Computed values

WZrC2 (P3, trigonal), Hf_Zr (6-fold site), 1 of 9 replaced; AM05; near-Fermi-level density of states (DOS, window half-width ≈ 0.4 eV) 0.436 states/eV per atom
InAg3 (C2/m, monoclinic), Ge_In, 1 of 8 replaced; DFT-r2SCAN; near-Fermi-level density of states (DOS, window half-width ≈ 0.4 eV) 0.299 states/eV per atom
Ga3NPSb (C2, monoclinic), Te_Sb, 1 of 5 replaced; r2SCAN+SOC; near-Fermi-level density of states (DOS, window half-width ≈ 0.4 eV) 0.133 states/eV per atom
Al3SrSi (I4mm, tetragonal), neutral V_Sr, 45-atom supercell; HSEsol; near-Fermi-level density of states (DOS, window half-width ≈ 0.4 eV) 0.284 states/eV per atom
Ta2Hf3Se10 (C2/m, monoclinic); rVV10; near-Fermi-level density of states (DOS, window half-width ≈ 0.4 eV) 0.325 states/eV per atom
Hf5C4N (C2/m, monoclinic), Mo_Hf (site 1 of 3), 1 of 15 replaced; optB88-vdW; near-Fermi-level density of states (DOS, window half-width ≈ 0.4 eV) 0.205 states/eV per atom
Cu3Ag (P4/mmm, tetragonal), neutral V_Cu (next to 12 Cu), 32-atom supercell; DFT-PBEsol; near-Fermi-level density of states (DOS, window half-width ≈ 0.4 eV) 0.293 states/eV per atom
ordered PdSe0.5S1.5 (P21, monoclinic), Bi_Se, 1 of 4 replaced; DFT (LDA); near-Fermi-level density of states (DOS, window half-width ≈ 0.4 eV) 0.272 states/eV per atom
AuPt (P63/mmc, hexagonal); DFT-PBEsol; near-Fermi-level density of states (DOS, window half-width ≈ 0.4 eV) 0.728 states/eV per atom
AuPd2RhBa6 (R3, rhombohedral); rev-vdW-DF2; near-Fermi-level density of states (DOS, window half-width ≈ 0.4 eV) 0.587 states/eV per atom
Mn6GeSi (P4/mmm), neutral Si-on-Mn antisite (next to 8 Mn and 4 Si), 32-atom cell; DFT-PBEsol; near-Fermi-level density of states (DOS, window half-width ≈ 0.4 eV) 1.057 states/eV per atom; near-EF spin polarization 39.70 %; total spin magnetic moment of the cell 39.27 μB; largest local spin magnetic moment μ_spin 1.798 μB
ZrScF6 (Fm-3m, cubic); DFT-PBEsol; near-Fermi-level density of states (DOS, window half-width ≈ 0.4 eV) 0.566 states/eV per atom
PtCuMo6 (Pm-3, cubic); DFT (LDA) (remark: doubtful); near-Fermi-level density of states (DOS, window half-width ≈ 0.4 eV) 0.892 states/eV per atom
Al2Ga2La (I4/mmm, tetragonal); DFT-HSE06; near-Fermi-level density of states (DOS, window half-width ≈ 0.4 eV) 0.383 states/eV per atom
Cu3PdLa2Ge4 (P-4m2, tetragonal), neutral Cu_La, 30-atom supercell; DFT-HSE06; near-Fermi-level density of states (DOS, window half-width ≈ 0.4 eV) 0.358 states/eV per atom
NiCo4Fe3B4 (Cmm2, orthorhombic), Mn_Fe (next to 4 B, 8 Co, 1 Fe and 2 Ni), 1 of 9 replaced; DFT-PBEsol; near-Fermi-level density of states (DOS, window half-width ≈ 0.4 eV) 0.890 states/eV per atom; near-EF spin polarization -30.25 %; total spin magnetic moment of the cell 27.2 μB; largest local spin magnetic moment μ_spin 1.865 μB
CrTiSr2O6 (Fm-3m, cubic), neutral V_O, 40-atom supercell; DFT-PBEsol; near-Fermi-level density of states (DOS, window half-width ≈ 0.4 eV) 0.255 states/eV per atom; near-EF spin polarization 98.11 %; total spin magnetic moment of the cell 10 μB; largest local spin magnetic moment μ_spin 1.966 μB
PtSn2TaSe8 (P3m1, trigonal), P_Se (site 5 of 8), 1 of 32 replaced; DFT-HSE06; near-Fermi-level density of states (DOS, window half-width ≈ 0.4 eV) 0.200 states/eV per atom
AlAg2Pd2 (I4/mmm, tetragonal), neutral V_Ag, 25-atom supercell; SCAN+rVV10; near-Fermi-level density of states (DOS, window half-width ≈ 0.4 eV) 0.246 states/eV per atom
MoW6Ta5 (Immm, orthorhombic), neutral V_W (next to 2 Mo and 6 Ta), 24-atom supercell; rev-vdW-DF2; near-Fermi-level density of states (DOS, window half-width ≈ 0.4 eV) 0.756 states/eV per atom
TaHf2Ge2 (P4/mbm, tetragonal); DFT-PBEsol; near-Fermi-level density of states (DOS, window half-width ≈ 0.4 eV) 0.440 states/eV per atom
WY3O7 (C2221, orthorhombic), Se_O (site 2 of 5), 1 of 28 replaced; HSEsol; near-Fermi-level density of states (DOS, window half-width ≈ 0.4 eV) 0.001 states/eV per atom
Zr2MgN (R3m, rhombohedral), neutral O_i, 28-atom supercell; r2SCAN+rVV10; near-Fermi-level density of states (DOS, window half-width ≈ 0.4 eV) 0.532 states/eV per atom
GaFe3 (Pm-3n, cubic), Cd_Ga, 1 of 8 replaced; DFT-r2SCAN; near-Fermi-level density of states (DOS, window half-width ≈ 0.4 eV) 0.557 states/eV per atom; near-EF spin polarization -33.20 %; total spin magnetic moment of the cell 59.04 μB; largest local spin magnetic moment μ_spin 2.612 μB
InZn4Pt3Sr2 (C222, orthorhombic), Cd_Zn (site 1 of 3), 1 of 12 replaced; DFT-r2SCAN; near-Fermi-level density of states (DOS, window half-width ≈ 0.4 eV) 0.379 states/eV per atom
Ti2CaO4 (Cmcm, orthorhombic), Pt_Ca, 1 of 6 replaced; GFN1-xTB (tight binding); near-Fermi-level density of states (DOS, window half-width ≈ 0.4 eV) 0.846 states/eV per atom
AuNiPdMn (I-4m2, tetragonal), Zn_Ni, 1 of 8 replaced; DFT-r2SCAN (remark: doubtful); near-Fermi-level density of states (DOS, window half-width ≈ 0.4 eV) 0.586 states/eV per atom; near-EF spin polarization -5.99 %; total spin magnetic moment of the cell 0.423 μB; largest local spin magnetic moment μ_spin 4.178 μB
ordered Hf2.5Zr0.5C2N (P3m1, trigonal), Cl_C (site 1 of 4), 1 of 16 replaced; DFT (LDA); near-Fermi-level density of states (DOS, window half-width ≈ 0.4 eV) 0.202 states/eV per atom
PdCu6Zn (P-6m2), Ag substituting for Zn, 1 in 6; DFT-HSE06; near-Fermi-level density of states (DOS, window half-width ≈ 0.4 eV) 0.238 states/eV per atom
Pd4Pt2La2B (I4/mmm, tetragonal), neutral N_i, 36-atom supercell; DFT-HSE06; near-Fermi-level density of states (DOS, window half-width ≈ 0.4 eV) 0.225 states/eV per atom
ZnSc3Ca3S8 (R-3m, rhombohedral); DFT-PBEsol; near-Fermi-level density of states (DOS, window half-width ≈ 0.4 eV) 0.209 states/eV per atom
PdTa2S6 (C2/m, monoclinic), Te_S (site 2 of 3), 1 of 18 replaced; rev-vdW-DF2; near-Fermi-level density of states (DOS, window half-width ≈ 0.4 eV) 0.146 states/eV per atom